Computed values

In2Ca8SiN4 (Ibam) | DFT-r2SCAN | ratio of bulk modulus to shear modulus 1.60 | speed of sound (longitudinal) 5.28 km s⁻¹ | transverse speed of sound 3.08 km s⁻¹ | v_m 3.42 km s⁻¹ | Debye temperature θ_D 360 K | minimum lattice thermal conductivity 0.80 W/(m K)
C12H12N4O3 (P-1) | r2SCAN+rVV10 | elastic tensor component C11 20.6 GPa | elastic tensor component C12 15.9 GPa | elastic tensor component C13 13.5 GPa | elastic tensor component C22 33.6 GPa | elastic tensor component C23 9.6 GPa | elastic tensor component C33 30.6 GPa
Zr2CoAs (P21/m) | DFT-r2SCAN | bulk resistivity times mean free path along the axis where the product is largest 29.6 ×10⁻¹⁶ Ω m²
intermetallic PtAuGa4 (P4/mmm) | DFT-r2SCAN | interband ε_2 at 0.5 eV 55 | interband ε_2 at 0.75 eV 31 | interband ε_2 at 1 eV 22 | interband ε_2 at 1.25 eV 17 | interband ε_2 at 1.5 eV 12 | interband ε_2 at 2 eV 8.8